Calculated properties

Compound	Symmetry	Case	Method	Remark	Result
C2F6Zn	P21/c, No. 14	at 2 GPa	r2SCAN+rVV10	doubtful	harmonic mean of the directional hole effective masses 3.321 m_e
HfNiC2	P4/nmm, No. 129	-	rev-vdW-DF2	-	DOS within ~0.2 eV of EF 0.280 states/eV per atom
kagome FeGe	-	+2.4% uniaxial strain along [11-20]	r2SCAN	doubtful	strain energy per atom 5.157 meV atom⁻¹; uniaxial stress (tension positive) 4.488 GPa
IrPb2	Fm-3m, No. 225	-	PET-MAD-S 1.6 (machine-learned potential)	-	bulk elastic modulus 88 GPa